DFT results

V_Ge near the interface of SiO<sub>2</sub> on strain-relaxed Si<sub>0.25</sub>Ge<sub>0.75</sub>(001), 2.1 Å into Si<sub>0.25</sub>Ge<sub>0.75</sub> from interface 2, local environment 2 Ge + 2 Si by HSE (remark: one site in one model; the carrier is trapped on other atoms nearby; this method missed its lab check) → a<sub>iso</sub> (73Ge, atom with the most spin, q = -1) -127.8 MHz
Ge vacancy near the Al<sub>2</sub>O<sub>3</sub>/Ge(001) interface, 4-fold Ge-coordinated site in Ge, 3.3 Å away from interface 1, where the upper Ge(001) face meets Al<sub>2</sub>O<sub>3</sub> by HSE (remark: one site in one model; its rebonding leaves an atom further out short of a bond; this method missed its lab check) → a<sub>iso</sub> (73Ge, atom with the most spin, q = +1) -125.9 MHz
regular Si-Si bond site in the near-interface region of SiO<sub>2</sub> on (001)-oriented Si<sub>0.5</sub>Ge<sub>0.5</sub> pseudomorphically strained to Si, 1.5 Å into the Si0.5Ge0.5 from interface 1, at a site bonded to 1 Ge + 1 O + 2 Si by HSE (remark: one site in one model; this method missed its lab check) → a<sub>iso</sub> (73Ge, atom with the most spin, q = -1) -149.3 MHz